Calculated properties

Within r2SCAN, NaSrP [P4/nmm] is found to have a relative energy of the half-Heusler form of -9 meV per atom.
Within r2SCAN, hexagonal AlPtMg [P6₃/mmc, hexagonal] is found to have a relative energy of the half-Heusler form of 72 meV per atom.
Within r2SCAN, tetragonal CuMgAs [P4/nmm, tetragonal] is found to have a relative energy of the half-Heusler form of 30 meV per atom.